Si at the (112̄4)[11̄00] symmetric tilt grain boundary of hcp Ru, area per solute atom of 0.65 nm² by r2SCAN meta-GGA (remark: this method missed its lab check) => min E_seg vs. substitutional solute in bulk Ru (E_seg < 0: segregation favored) -1.17 eV